Simulation summary

* the reaction NH3* + Br* → NH2* + HBr* on Mo(110) precovered with 6.2 Br per nm², 1.12 nm² cell: RPBE//rev-vdW-DF2 (remark: the barrier may be too high, as the path starts above the reactants' lowest state) activation barrier from the separately adsorbed reactants 1.96 eV, reverse activation barrier from the separately adsorbed products 0.32 eV
* elementary step Al(CH3)3Br* + TiBr3* → Al(CH3)2Br* + Ti(CH3)Br3* on Al-terminated Al3Ti(110): r²SCAN+rVV10//rev-vdW-DF2 (remark: the same calculation in rev-vdW-DF2 missed its lab check; may include the slab's own magnetism; the program warned about an electronic state; close to its periodic image, so may depend on the cell's size; the saddle is only one stage's, and another may be higher; DFT didn't follow the whole path) activation barrier from the separately adsorbed reactants 0.18 eV
* the reaction Zn(C2H5)* + RhCl3* → Zn(C2H5)Cl* + RhCl2* on Rh(111): optB88-vdW//rev-vdW-DF2 (remark: the same calculation in rev-vdW-DF2 missed its lab check; only an estimate, as no saddle converged; a reactant or product has no intact minimum) activation barrier from the separately adsorbed reactants 0.00 eV
* reaction NiCl2* + H* → NiCl* + HCl* on the Ni/Si-terminated NiSi(111) surface: rev-vdW-DF2 (remark: this method missed its lab check; the saddle is only one stage's, and another may be higher; a lower minimum lies just before the saddle; DFT didn't follow the whole path) activation barrier from the separately adsorbed reactants 1.18 eV
* reaction dmap* + H2O* → Hdmap* + OH* on Cu(111), Hdmap: 1-dimethylamino-2-propanol, dmap: 1-dimethylamino-2-propoxide: rev-vdW-DF2 (remark: this method missed its lab check; the top lies below the separated reactants or products) activation barrier from the separately adsorbed reactants 0.24 eV
* the reaction acac* + H2O* → Hacac* + OH* on Ir(211), Hacac: acetylacetone (enol), acac: acetylacetonate: optB88-vdW//rev-vdW-DF2 (remark: the same calculation in rev-vdW-DF2 missed its lab check) activation barrier from the separately adsorbed reactants 0.22 eV
* elementary step Al(C2H5)3Cl* + RuCl3* → Al(C2H5)2Cl* + Ru(C2H5)Cl3* on Al-terminated RuAl(100): r²SCAN+rVV10//rev-vdW-DF2 (remark: the same calculation in rev-vdW-DF2 missed its lab check; a pose with a barely broken bond is lower; a bond is so stretched that an adsorbate may be little more than its pieces; close to its periodic image, so may depend on the cell's size; the barrier may be far too high, as the path may not begin at the reactant's lowest pose; only an estimate, as no saddle converged) activation barrier from the separately adsorbed reactants 0.78 eV
* surface step H2* + Br* → HBr* + H* over Si-terminated TaSi2(10-12): RPBE//rev-vdW-DF2 (remark: a lower path, on which other bonds change too, may exist) activation barrier from the separately adsorbed reactants 1.38 eV
* elementary step SiH4(ads) + F(ads) → SiH3(ads) + HF(ads) on C54-TiSi2(111) with Si termination: r²SCAN+rVV10//rev-vdW-DF2 (remark: the same calculation in rev-vdW-DF2 missed its lab check; a pose with a barely broken bond is lower; the barrier may be far too high, as the path may not begin at the reactant's lowest pose) activation barrier from the separately adsorbed reactants 1.45 eV
* the reaction H2* + O* → OH* + H* on Ru/Si-terminated CsCl-type RuSi(110): RPBE//rev-vdW-DF2 activation barrier from the separately adsorbed reactants 0.73 eV
* EtCp* + O* → cyclo[C(CH2CH2)CHCHCHCH]* + OH* on Ru(10-11): optB88-vdW//rev-vdW-DF2 (remark: the same calculation in rev-vdW-DF2 missed its lab check) activation barrier from the separately adsorbed reactants 1.53 eV
* formation of Ta(CH3O)2N* and CH3OH* from Ta(CH3O)3N* and H* on the nitrogen-terminated (10-11) facet of ε-TaN: r²SCAN+rVV10//rev-vdW-DF2 (remark: the same calculation in rev-vdW-DF2 missed its lab check; the saddle is only one stage's, and another may be higher; DFT didn't follow the whole path) activation barrier from the separately adsorbed reactants 2.27 eV
* the reaction W((CH3)3CN)2(N(CH3)2)2* + O* → W((CH3)3CN)2(CH3NCH2)(N(CH3)2)* + OH* on W(110): optB88-vdW//rev-vdW-DF2 (remark: the same calculation in rev-vdW-DF2 missed its lab check) activation barrier from the separately adsorbed reactants 1.79 eV
* reaction SiCl* + H* → HCl* + Si* on Si-terminated MnP-type RhSi(011) (axes b < a < c): RPBE//rev-vdW-DF2 activation barrier from the separately adsorbed reactants 1.48 eV
* reaction WO2Cl2* + Si* → WO2Cl* + SiCl* on Si-terminated tetragonal WSi2(112): RPBE//rev-vdW-DF2 (remark: the surface itself rearranges) activation barrier from the separately adsorbed reactants 0.70 eV
* AlCl2 + CoCl2 → AlCl3 + CoCl reaction with all species adsorbed on Al/Co-terminated CoAl(110): optB88-vdW//rev-vdW-DF2 (remark: the same calculation in rev-vdW-DF2 missed its lab check; the program warned about an electronic state; only an estimate, as no saddle converged) activation barrier from the separately adsorbed reactants 0.07 eV
* Al(CH3)3I + ScI2 → Al(CH3)2I + Sc(CH3)I2 reaction with all species adsorbed on Al/Sc-terminated Al3Sc(111): rev-vdW-DF2 (remark: this method missed its lab check; an adsorbate has partly split; the saddle is only one stage's, and another may be higher; DFT didn't follow the whole path) activation barrier from the separately adsorbed reactants 0.25 eV
* the reaction CH2C(CH)O* + O* → CH2C(C)O* + OH* on Pt(111): RPBE//rev-vdW-DF2 activation barrier from the separately adsorbed reactants 1.42 eV
* CH3CHC(O)CHCHCHCH* + O* → CH2CHC(O)CHCHCHCH* + OH* step on the (111) surface of Ni: r²SCAN+rVV10//rev-vdW-DF2 (remark: the same calculation in rev-vdW-DF2 missed its lab check; close to its periodic image, so may depend on the cell's size) activation barrier from the separately adsorbed reactants 1.16 eV
* conversion of MoO(OH)N* and H* to MoON* and H2O* on the mixed Mo–N termination of β-Mo2N(001): r²SCAN+rVV10//rev-vdW-DF2 (remark: the same calculation in rev-vdW-DF2 missed its lab check; the saddle is only one stage's, and another may be higher; DFT didn't follow the whole path) activation barrier from the separately adsorbed reactants 1.93 eV
* the reaction Al(N(CH3)2)2* + TiCpCl3* → Al(N(CH3)2)2Cl* + TiCpCl2* on Al-terminated γ-TiAl(110): r²SCAN+rVV10//rev-vdW-DF2 (remark: the same calculation in rev-vdW-DF2 missed its lab check; the energy of spin polarization is rev-vdW-DF2's; close to its periodic image, so may depend on the cell's size; may be too high, as its change with spin is borrowed; a lower minimum lies just before the saddle; the slab's lower magnetic state isn't used; the top lies below the separated reactants or products) activation barrier from the separately adsorbed reactants -0.40 eV
* reaction NH3* + I* → NH2* + HI* on the Hf/N-terminated HfN(100) surface: r²SCAN+rVV10//rev-vdW-DF2 (remark: the same calculation in rev-vdW-DF2 missed its lab check; the program warned about an electronic state; a lower path, on which other bonds change too, may exist; freeing the products takes more than this barrier; a lower minimum lies just before the saddle; probably too high; only an estimate, as no saddle converged; a reactant or product has no intact minimum) activation barrier from the separately adsorbed reactants 2.16 eV
* the reaction Si2H6* + I* → SiH3SiH2* + HI* on Si-terminated tetragonal MoSi2(112): rev-vdW-DF2 (remark: this method missed its lab check) activation barrier from the separately adsorbed reactants 1.07 eV
* AlH(CH3)2Cl + Rh(CO)2 → Rh(CH3)(CO)2 + AlH(CH3)Cl reaction with all species adsorbed on Al/Rh-terminated RhAl(110): rev-vdW-DF2 (remark: this method missed its lab check; a bond is so stretched that an adsorbate may be little more than its pieces; the barrier may be far too high, as the path may not begin at the reactant's lowest pose) activation barrier from the separately adsorbed reactants 1.20 eV
* the reaction Mo(N(CH3)2)2* + H* → Mo(N(CH3)2)* + HN(CH3)2* on Si-terminated Mo5Si3(110): rev-vdW-DF2 (remark: this method missed its lab check; the saddle is only one stage's, and another may be higher; DFT didn't follow the whole path) activation barrier from the separately adsorbed reactants 1.07 eV
* the reaction SiCH3* + H* → CH4* + Si* on Si-terminated IrSi(011) (axes b < a < c): RPBE//rev-vdW-DF2 activation barrier from the separately adsorbed reactants 1.95 eV
* Al(C2H5)3Cl + NiCl → Al(C2H5)2Cl + Ni(C2H5)Cl reaction with all species adsorbed on Al/Ni-terminated NiAl(110): r²SCAN+rVV10//rev-vdW-DF2 (remark: the same calculation in rev-vdW-DF2 missed its lab check; only an estimate, as no saddle converged; the top lies below the separated reactants or products) activation barrier from the separately adsorbed reactants -0.04 eV
* reaction Ti(N(CH3)2)2(NH2)(Cp)* + H* → Ti(N(CH3)2)(NH2)(Cp)* + HN(CH3)2* on N/Ti-terminated TiN(100): r²SCAN+rVV10//rev-vdW-DF2 (remark: the same calculation in rev-vdW-DF2 missed its lab check) activation barrier from the separately adsorbed reactants 1.24 eV